Formula, Space group, System, Theory, Remark, Result
"anatase TiO2 (101) (bulk I41/amd, free-standing slab, 6 cation layers)", -, "(2×1) surface supercell, unpassivated, 1 Mg_Ti + 1 V_O per 39 Å², dopants in the top cation layer", one-shot HSE06 on r2SCAN+rVV10 orbitals and geometries, not checked against measurements, solution energy (taking up rock-salt MgO and giving off rutile TiO2) 0.720 eV per Mg
Si(100)-(2×1) surface with all dimers doubly occupied by H (one per dimer atom), -, "one impact of a neutral 5 eV H atom, normal incidence, impact parameter 1.92 Å to Si (1.2 Å below the top) and 0.14 Å to another Si (2.5 Å below the top), slab at 0 K, depths below the host's highest atom, negative above it", r2SCAN molecular dynamics, "one trajectory, not a mean", "E_kin,proj(t = 12.9 fs) 0.34 eV; E_kin,proj(t = 13.2 fs) 0.19 eV; E_kin,proj(t = 18 fs) 4.84 eV; E_kin,proj(t = 24.4 fs) 4.10 eV; E_kin,proj(t = 31.1 fs) 4.15 eV; E_kin,proj(t = 35.6 fs) 4.10 eV"
carbon, "Fd-3m, #227", "substitutional Sn paired with a lattice vacancy, charge 0, spin 1, about D3d symmetry, nucleus: C with 4 C at 1.52 to 1.55 Å, 2.4 Å from the atom with the most spin, mean of 12 alike", HSE06, -, A_iso(¹³C) 4.74 MHz; axial component b of the carbon-13 hyperfine tensor (A∥ = a + 2b) 1.18 MHz; spin density integrated over the atom's Voronoi cell 0.015 electrons; PAW-sphere s spin population of the atom 0.002 electrons; p-orbital spin population in the atom's PAW sphere 0.011 electrons
gas-phase dissociative electron attachment e⁻ + Rh(iPr-amd)(C2H4) → Rh(C2H4)⁻ + iPr-amd, -, "iPr-amd: N,N'-diisopropylacetamidinato", ωB97M-V//ωB97X-D3(BJ), not checked against measurements; spin-contaminated, "E_th (thermochemical, 0 K) 2.84 eV"
otherwise bare Ge(001)-(2×1), -, "reaction CH3* → CH2* + H* (decomposition of an adsorbed fragment; the group's H moves to a surface Ge atom that is three or more bonds from its site) at the two atoms of one dimer (Ge-CH3 and Ge-H), 2.56 nm² supercell", rev-vdW-DF2//r2SCAN+rVV10, not checked against measurements, reaction energy into the product at the optimal site identified 0.77 eV
"hydroxylated monoclinic ZrO2(-111), with 4.5 bridging OH per nm²", -, "C atom (in C7H10NZr; bonded to H, 2 C and Zr; one of 5 alike) of the adsorbed product of the step O-Zr(C5H5)(NMe2)2* → O-Zr(C5H5)(NMeCH2)* + HNMe2 (earlier: ZrCp(NMe2)3 binds at O-H and loses NMe2 as HNMe2), coverage 0.75 per nm²", HSE06 ΔSCF on r2SCAN+rVV10 geometries, "its lab check passed, but had no case like this; the product may have lower forms", "E_B(C 1s) (adsorbate-free surface E_vac = 0, calibrated to one experimental line) 289.38 eV"
"fluorinated wurtzite ZnO(0001), with 5.6 bridging F per nm²", -, "etch step *ZnF2 + *O + HF(g) + H2O(g) → *ZnF2-F + *O-H + H2O(g), where F is shared with Zn and Zn (HF splitting its H-F bond over ZnF2 and O, with H2O as the proton's relay), 1.08 nm² supercell", r2SCAN+rVV10, other bonds change too; the polar slab has an unscreened field; the product isn't quite the equation's, "zero-point energy correction to the reaction energy, from separated reactants to separated products 0.11 eV"
NbCl5 adsorbed on Si-terminated NbSi2(10-12) precovered with 3.3 N(CH3)2 per nm², -, 1.53 nm² cell, r2SCAN+rVV10//rev-vdW-DF2, "the same calculation in rev-vdW-DF2 missed its lab check on clean surfaces; the layer rearranges into a higher form than its reference, and a lower one may exist; it may split as it lands; the search may have missed a lower arrangement of the layer", change in adsorption energy relative to the clean surface (positive = weaker binding) 0.98 eV
amorphous indium gallium zinc oxide with an atomic ratio of In:Ga:Zn = 1:4:1, -, "O atom (neighbours Ga at 1.86 Å (which has 4 O), In at 2.05 Å (5 O), In at 2.16 Å (5 O)), quenched structure 7, no defects", HSE06 ΔSCF on r2SCAN geometries, not checked against measurements; a learned potential made the glass, O 1s core-level shift (CLS) from the mean O binding energy in the pristine film 0.05 eV
"hydroxylated rutile SnO2(110) with 4.7 terminal and 4.7 bridging OH per nm², 9.3 OH per nm² of which were then replaced by Br", -, 1.29 nm² supercell, HSE06//r2SCAN+rVV10, its electronic state is in doubt; sensitive to the slab's thickness, "vacuum level shift relative to the unmodified surface, referenced to the electrostatic potential deep in the slab 0.31 eV"
the fourth transition state in the aqueous cleavage of the Si-N bond of SiF3-NHSi(OH)3 (a cluster model of silicon nitride) by H3PO4, -, "3 further explicit waters, etchant at 1 mol/L, associative path; at this point: H transfer", ωB97M-V/SMD//B3LYP-D4, -, WBI of the Si–N bond to the leaving group 0.42; intrinsic atomic orbital (IAO) charge on the Si center 1.94 e; IAO atomic charge on the departing N atom -0.97 e
osmium monosilicide, "Pm-3m, #221", "free-standing [110] NW (diameter 0.56 nm), Os4Si4 per period, 8 atoms in total", r²SCAN, "magnetic here, unlike the bulk, perhaps spuriously", average change in bond distances from the unrelaxed bulk cut to the optimized geometry -1.1 %; max. NW cross-sectional width (nucleus to nucleus) 4.1 Å
bond scission of adsorbed CH2CH(CH2)O that gives CH2CHCH2* and O* on rhodium (100), -, -, rev-vdW-DF2, -, "carbon-oxygen distance in the activated complex (bond being broken) 1.99 Å; transition-state imaginary-mode wavenumber with immobile slab atoms, sign dropped 437 cm⁻¹; net Bader charge of the adsorbate at the transition state -0.67 e; zero-point energy correction to the forward activation energy -0.07 eV"
periodic (111) heterostructure of alternating SrZrO3 and BaZrO3 perovskite layers, -, "period of 1 + 1 cation planes, relaxed to zero stress", LDA, not checked against measurements, ΔE vs. 0.5 SrZrO3 (perovskite) + 0.5 BaZrO3 (perovskite) 55.5 meV per formula unit
amorphous indium gallium zinc oxide with an atomic ratio of In:Ga:Zn = 2:1:3, -, "O atom (bonded to 1 In and 2 Ga; 2.64 Å from the defect) at interstitial H (charge +1; as a hydroxyl; nearest metals Zn at 2.3 Å, Ga at 2.5 Å, Ga at 2.6 Å, In at 2.6 Å and In at 2.9 Å)", HSE06 on r2SCAN geometries, such values missed their lab check; a learned potential made the glass, C_Q(¹⁷O) 4.43 MHz
monoclinic hafnium oxide, -, "Lu-for-Hf substitution paired with a Sn-for-Hf substitution, most stable configuration of each charge state", DD-r2SCAN, not checked against measurements, (+/0) CTL above the VBM 0.80 eV; ∂(ε(+1/0) − E_VBM)/∂P -3 meV/GPa; pressure coefficient of the energy separation from the (+1/0) level up to the CBM 11 meV/GPa
CH3 adsorbed on Br-precovered Mo(321) with 6.3 Br atoms per nm², -, supercell area of 1.11 nm², rev-vdW-DF2, -, Bader charge on the adsorbate (net) -0.41 e; adsorption-induced work function shift Δφ -0.05 eV; highest adsorbate normal-mode frequency (harmonic approximation) 3004 cm⁻¹
amorphous indium gallium zinc oxide with an atomic ratio of In:Ga:Zn = 5:1:6, -, "In atom (with a share of the trapped electrons; neighbours O at 2.08, 2.17, 2.23 and 2.39 Å; nearest metal In at 2.96 Å; 3.98 Å from the defect) at an O vacancy holding one H (charge -1; as H on metal; the missing O was bonded to 4 Zn; nearest metals Zn at 1.8 Å, Zn at 1.9 Å, Zn at 2.1 Å, Zn at 2.1 Å and Ga at 3.5 Å)", r²SCAN, "such values missed their lab check, which had only other elements; a learned potential made the glass; it may ionize in a larger cell; metals trap two of the electrons, and in HSE06 such forms are almost never as stable as charge +1", ¹¹⁵In NMR quadrupolar coupling parameter C_Q -268 MHz; EFG asymmetry parameter η 0.32
crystalline MnCl2, R-3m, etch reaction MnCl2(s) + 2 NH3(g) → Mn(NH2)2(g) + 2 HCl(g), r2SCAN+rVV10, -, net reaction energy per atom removed 5.03 eV
gaseous Ti(tBu)(OMe)3⁻, -, "doublet, anion of: (tert-butyl)trimethoxotitanium", ωB97X-D3(BJ), -, Hirshfeld charge q(Ti) 0.46 e; tBu group charge (Hirshfeld) -0.39 e; minimum Hirshfeld fragment charge q(OMe) of one methoxo ligand -0.38 e; maximum Hirshfeld charge among the OMe ligands -0.35 e; Hirshfeld spin density on Ti 0.89; Hirshfeld spin population on the tert-butyl ligand 0.03
monoclinic As2Se3, P21/c, "Nb on As's site, on the 4e site with 3 Se neighbours at a mean 2.43 Å", DD-RSH-CAM, -, "zero-phonon line (ZPL) for electron capture at q = +1 1.28 eV; reorganization energy for electron capture by the q = +1 defect 0.29 eV; avg. phonon energy (e⁻ capture at q = +1) 19 meV; classical NMP barrier (e⁻ capture, initial charge state +1) 0.86 eV; luminescence peak if a centre of charge +1 captures an electron radiatively 0.99 eV; PL FWHM (300 K, electron capture, initial charge +1) 0.29 eV"
low-cristobalite SiO2(101) carrying 4.9 single (Q³) SiOH groups per 100 Å², -, "reaction O-Sn(OMe)3* + NH3 → O-Sn(NH2)(OMe)2* + MeOH (co-reactant's ligand exchange; following O-H* + Sn(OMe)4 → O-Sn(OMe)3* + MeOH; the grafted Sn is bonded to one O and one OH of the surface), cell area 1.63 nm²", r2SCAN+rVV10, charges from the smooth valence density, Bader partial charge q of the Sn reaction center in the transition state 2.41 e; Bader partial charge q of the N reaction center in the transition state -1.39 e
amorphous In-Zn oxide (In:Zn = 1:5), -, "Zn atom (bonded to 5 O at 1.97 to 2.23 Å), defect-free, quenched sample 4", HSE06 on r2SCAN geometries, such values missed their lab check; a learned potential made the glass, C_Q (e²qQ/h) of ⁶⁷Zn -16.4 MHz
amorphous In-Zn oxide (In:Zn = 1:3), -, "O atom (bonded to 2 In and 2 Zn at 1.98 to 2.12 Å), defect-free, quenched sample 5", HSE06 on r2SCAN geometries, such values missed their lab check; a learned potential made the glass, C_Q(¹⁷O) -2.31 MHz
gaseous MoH(OOH)Cp2, -, -, ωB97X-D3(BJ), -, permanent dipole moment 2.03 D
an As vacancy near the interface of pseudomorphic In0.5Ga0.5As on InP(001), -, "3.7 Å into the In0.5Ga0.5As from interface 1, at a site bonded to 2 Ga + 2 In", HSE06, one site in one model; one charge is only metastable; not converged with the cell's size; this method missed its lab check; includes rebonding, "defect transition level above the valence band of In0.5Ga0.5As for charge -2 → -1, without lattice relaxation after the transition 0.65 eV; relaxation energy after the vertical transition from charge -2 to -1 0.53 eV; mass-weighted structural difference between the equilibrium geometries in charge states -1 and -2 8.8 amu^½ Å"
amorphous indium gallium zinc oxide with an atomic ratio of In:Ga:Zn = 3:1:2, -, "O atom (bonded to 1 In and 2 Zn; 3.57 Å from the defect) at an O vacancy with one H 2.8 Å away (charge -1; as H on metal; the missing O was bonded to 1 In, 1 Ga and 2 Zn; the metals nearest to the vacant site are Ga at 1.5 Å, In at 1.8 Å, Zn at 2.7 Å, Zn at 2.9 Å and Zn at 3.0 Å)", r²SCAN, "not checked against measurements; a learned potential made the glass; it may ionize in a larger cell; metals trap two of the electrons, and in HSE06 such forms are almost never as stable as charge +1; without the cell's charged background, about 0.2 eV higher per unit of positive charge; with the core hole its sign may differ", initial-state O 1s core-level shift (CLS) from the mean O binding energy in the defect-free film -0.54 eV; initial-state O 1s core-level shift (CLS) from the same atom's binding energy in the pristine structure -0.08 eV
rock salt Zn0.67Mg0.33O with Li on 8.33% of the cation sites and compensating vacancies on 4.17% of the O sites, -, "stress-free, one quasi-random Zn28Mg16Li4O46 cell", LDA, not checked against measurements, a-axis lattice constant 4.187 Å
Ir, Fm-3m, "Ca migration by the vacancy mechanism, on Ir's site, paired with a vacancy of Ir", optB86b-vdW on r2SCAN geometries, the same calculation in r2SCAN missed its lab check on differences between solutes, Q with thermal equilibrium vacancies 3.87 eV; extrinsic diffusion activation energy (fixed vacancy concentration) 2.12 eV
palladium diffusion along the (11-22)[1-100] symmetric tilt grain boundary in hexagonal close-packed ruthenium, -, -, RPBE, the same calculation in r2SCAN missed its lab check, energy penalty for substitutional occupancy by Pd relative to its most stable state there 0.00 eV; substitutional palladium–ruthenium vacancy pair energy relative to the most stable palladium state there 1.91 eV
clean GaN(10-10), -, "band of the antisymmetric N-C stretch of CH3 bonded to N (mixed with the rock of CH3 bonded to N; the lower in wavenumber of 2 such; 3 modes per cell) at the reacting site after the step Hf(NMe2)4 → Hf(NMe2)3* + NMe2*, 1.0 nm² surface cell", rev-vdW-DF2, not checked against measurements; the product may have lower forms, I_IR per cell (E ⊥ surface) 0.1 km/mol
amorphous indium gallium zinc oxide with an atomic ratio of In:Ga:Zn = 2:1:1, -, "O atom (neighbours In at 2.01 Å (which has 4 O), In at 2.11 Å (6 O), In at 2.13 Å (6 O)), pristine, quenched model 7, 1 eV broadening, energies calibrated against the measured ZnO peak", r2SCAN with a full core hole, not checked against measurements; a learned potential made the glass, cross section at the 1st of 3 maxima in the O K-edge NEXAFS spectrum 1.00 Mb; oxygen K-edge photoabsorption cross section at peak 2 of 3 0.60 Mb; O K-edge XANES intensity at the top of peak 3 of 3 (as a cross section) 0.80 Mb